Compound  Symmetry  Case  Functional  Remark  Isotropic ²⁹Si hyperfine coupling a [MHz]  Axial ²⁹Si hyperfine coupling b (A∥ = a + 2b) [MHz]
4H-SiC  P63mc  interstitial B, 4H polytype, charge +2, spin 1/2, about C3v symmetry, nucleus: Si with 4 C at 1.87 to 1.94 Å, 2.46 Å from the atom with the most spin, mean of 3 alike  PBEsol on HSE06 geometries  the isotropic part lacks core polarization  -49.6  -1.57
beta-trisilicon tetranitride  -  point defect Nᵢ, charge +2, spin 1/2, about Cs symmetry, nucleus: Si with 4 N at 1.68 to 1.94 Å, 2.48 Å from the atom with the most spin  DD-PBE0 on HSE06 geometries  the isotropic part lacks core polarization  -39.7  -7.97